Computed values

Task: estimate the HSE03 result for the (11-20) surface of Zr2TiVN4 (R3m) (7.7 Å film).
Answer: electron work function 2.9 eV

Q: What does hybrid DFT (HSE06) give for the (110) surface of TaNb3Ru4 (P4/mmm) (6.4 Å film)?
A: The electron work function is 4.6 eV.